First-principles data

Within DFT-PBE, Ga6AgIr (P-6m2, No. 187) is found to have a density of states N(E) averaged over approximately E_F ± 0.2 eV of 0.395 states/eV per atom.